First-principles data

Formula & Space group & Method & Modulus of rigidity [GPa] & Young's modulus (Y) [GPa] \\
\hline
orthorhombic FeCo$_2$Sn$_3$ & Pmma & DFT-r2SCAN & 53 & 135 \\